Simulation summary

Compound & Space group & Case & measured & Method & Remark & Result \\
\hline
N2 Si1 Zn1 & P3m1, No. 156 & - & - & PBE & - & lattice parameter along the a axis 3.072 Å; unit-cell parameter c 5.271 Å \\
Sb2 Sn1 Te4 & R$\bar{3}$m, No. 166 & P$_{\mathrm{Te}}$ (3-fold site), 25% P & - & rev-vdW-DF2 & - & lattice parameter along the a axis 4.178 Å; unit-cell parameter c 40.65 Å; average distance from the impurity site to the 3 nearest atoms 2.727 Å; per-atom volume change ΔV/V$_{0}$ -10.33 % \\
TaC & F-43m & (110) surface, 8.4 Å film & TaC (phase not stated): mean surface energy 1.29 J/m² (1373 K) & LDA & - & E$_{surf}$ 2.60 J/m^2 \\
Se2 Sn3 Te1(100) surface & Immm, No. 71 & 4.4 Å film & - & LDA & - & ionization potential 4.68 eV \\
Mo1 N1 & P6$_{3}$/mmc, No. 194 & - & - & PBE & - & lattice parameter along the a axis 2.860 Å; unit-cell parameter c 11.41 Å \\
Hg1 Mg1 S4 Zn2 & P3m1, No. 156 & - & - & PBE & - & lattice parameter along the a axis 3.983 Å; unit-cell parameter c 13.11 Å \\
In2GaAs2Sb & P3m1 & (11-20) surface, 6.5 Å film & - & PBEsol & - & E$_{surf}$ 0.49 J/m^2 \\
Au8 Ge1 K2 Sn3 & Fmm2, No. 42 & - & - & PBE & - & volumetric mass density 10.23 g/cc; average distance from each atom to its closest neighbor 2.854 Å; lattice parameter along the a axis 8.298 Å; lattice parameter b 12.72 Å; unit-cell parameter c 12.81 Å; Sn–neighbour distance averaged over the 8 closest atoms 2.947 Å \\
wurtzite AlSb(11$\bar{2}$0) surface & - & 8.8 Å film & AlSb (zincblende, F-43m): electron affinity 3.64 eV (298 K) & PBE+D3(BJ) & - & conduction band minimum below the vacuum level 3.74 eV \\
InAlPSb & P-4m2 & Si substituting for P (next to 4 Al), 1 in 8 & - & PBEsol & - & lattice parameter along the a axis 4.223 Å; unit-cell parameter c 12.19 Å; average distance from the impurity site to the 4 nearest atoms 2.473 Å; per-atom volume change ΔV/V$_{0}$ 0.574 % \\
InTi2N & P63/mmc & C substituting for N, 25% C & - & LDA & - & density of states within about 0.4 eV of the Fermi energy 0.498 states/eV per atom \\
Hf4 Pt1 S8 Se2 & Cm, No. 8 & - & - & HSE06@PBE & - & theoretical E$_{g}$ 1.45 eV \\
orthorhombic Cd$_{2}$SnO$_{4}$ & - & - & - & HSE06@PBE & - & theoretical minimum vertical band gap 2.033 eV \\
Co3S4 & Fd-3m & Ni substituting for Co (4-fold site), 8.33% Ni & - & PBEsol & - & lattice parameter along the a axis 9.159 Å; average distance from the impurity site to the 4 nearest atoms 2.133 Å; per-atom volume change ΔV/V$_{0}$ 0.347 % \\
MoW2O9 & P-3m1 & - & - & PBE & - & highest Γ-point phonon frequency of the simulation cell 1016 1/cm \\
Ag1 Bi2 Cu1 Li4 & R3m, No. 160 & V$_{\mathrm{Cu}}^{0}$, 32-atom cell & - & PBE & - & density of states within about 0.4 eV of the Fermi energy 0.106 states/eV per atom \\
Ge1 O7 Sc1 Si1 Y1 & P1, No. 1 & - & - & optB86b-vdW & - & electron effective mass m* 0.53 m_e \\
fluorite-type Al$_{2}$Cu & - & - & - & PBEsol & - & density of states within about 0.4 eV of the Fermi energy 0.272 states/eV per atom \\
Li2 Mg1 O4 Zr1(100) surface & I$\bar{4}$m2, No. 119 & 6.3 Å film & - & r²SCAN & - & conduction band minimum below the vacuum level 1.88 eV \\
ordered KCl$_{0.8}$I$_{0.2}$ & C2/m, No. 12 & V$_{\mathrm{Cl}}^{0}$ (site 2 of 2), 30-atom cell & - & LDA & doubtful: the moment doesn't fit the electron count, so bands are partly filled on this k-mesh & net magnetic moment of the simulation cell (spin only) 0.778 μ_B; maximum site-projected spin moment 0.104 μ_B \\
Al2 Ni1 Ru1 & P4/mmm, No. 123 & - & - & vdW-DF-cx & doubtful: it includes the strain energy of another functional's geometry & formation energy per atom -0.67 eV atom⁻¹ \\
Ce1 Fe1 Si1(100) surface & P4/nmm, No. 129 & 6.1 Å film & - & PET-OMat-S (machine-learned potential) & - & E$_{surf}$ 1.33 J/m^2 \\
ordered Ge$_{0.5}$Si$_{0.5}$O$_{2}$ & Pmn2$_{1}$, No. 31 & - & - & HSE06 & - & theoretical E$_{g}$ 4.93 eV \\
Se1 Te1 V1 & - & Ta$_{\mathrm{V}}$ in a sheet, 25% Ta & - & PBE & - & E$_{vac}$ − E$_{F}$ 4.86 eV \\